Simulation summary

r²SCAN+D4 run on Li4F3 (R-3m) finished: bulk modulus = 52 GPa
r²SCAN run on half-Heusler HfCoBi (F-43m) finished: bulk modulus = 136 GPa
r²SCAN+rVV10 run on AgTh2 (I4/mcm) finished: bulk modulus = 78 GPa
r²SCAN run on Pd9Sc2V (P4/mmm) finished: bulk modulus = 167 GPa